* rhombohedral HgSbAs (space group R3m): r2SCAN+rVV10 nearest-neighbour Sb–As distance 2.68 angstrom, nearest-neighbour Hg–As distance 3.31 angstrom
* orthorhombic TiCuNaS3 (space group Pnma): r²SCAN nearest-neighbour Cu–S distance 2.24 angstrom, nearest-neighbour Ti–S distance 2.38 angstrom, nearest-neighbour Na–S distance 2.85 angstrom
* tetragonal PtScBa (space group P4/nmm): r2SCAN+rVV10 nearest-neighbour Sc–Pt distance 2.70 angstrom, nearest-neighbour Ba–Pt distance 3.51 angstrom
* rhombohedral Sr6BiFeB6O18 (space group R-3): r2SCAN+U nearest-neighbour B–O distance 1.36 angstrom, nearest-neighbour Fe–O distance 2.03 angstrom, nearest-neighbour Bi–O distance 2.36 angstrom, nearest-neighbour Sr–O distance 2.52 angstrom
* monoclinic V3Mn3Ag2O12 (space group C2/c): r²SCAN nearest-neighbour V–O distance 1.69 angstrom, nearest-neighbour Mn–O distance 1.97 angstrom, nearest-neighbour Ag–O distance 2.42 angstrom
* BaSrAu (space group P3m1): r2SCAN+rVV10 nearest-neighbour Sr–Au distance 3.13 angstrom, nearest-neighbour Ba–Au distance 3.23 angstrom
* orthorhombic CuYO3 (space group Pnma): r²SCAN nearest-neighbour Cu–O distance 1.83 angstrom, nearest-neighbour Y–O distance 2.30 angstrom
* orthorhombic TlRbSO4 (space group Cmcm): r²SCAN nearest-neighbour S–O distance 1.48 angstrom, nearest-neighbour Tl–O distance 2.84 angstrom, nearest-neighbour Rb–O distance 2.94 angstrom
* SnSbSe2Br (space group P21/m): r2SCAN+rVV10 nearest-neighbour Sb–Se distance 2.58 angstrom, nearest-neighbour Sn–Se distance 2.79 angstrom, nearest-neighbour Sb–Br distance 2.91 angstrom
* BaCu(SeO3)2 (space group Pmn21): r²SCAN nearest-neighbour Se–O distance 1.67 angstrom, nearest-neighbour Cu–O distance 1.93 angstrom, nearest-neighbour Ba–O distance 2.77 angstrom
* CoTaS4 (space group Pmn21): r2SCAN+rVV10 nearest-neighbour Co–S distance 2.22 angstrom, nearest-neighbour Ta–S distance 2.29 angstrom
* Ag2CuPS4 (space group I-4): r²SCAN nearest-neighbour P–S distance 2.07 angstrom, nearest-neighbour Cu–S distance 2.28 angstrom, nearest-neighbour Ag–S distance 2.53 angstrom